Computed values

compound  theory  remark  log10(k_1/s⁻¹), forward step, T = 200 °C  log10(k_1/s⁻¹), forward step, T = 300 °C  log10(k_1/s⁻¹), forward step, T = 400 °C  log₁₀(k_−1/s⁻¹), reverse step, per site with θ = 1 for each reacting adsorbate, T = 300 °C  common logarithm of the reaction probability per molecule striking the surface from the gas at 300 °C
reaction Rh(CH2CHCHCH2)(Cp)* → Rh(CH2CHCHCH2)* + (Cp)* on Rh(111)  harmonic transition-state theory on rev-vdW-DF2  this method missed its lab check on barriers; the saddle has no imaginary mode on a rigid slab  12.3  12.3  12.3  7.4  0.0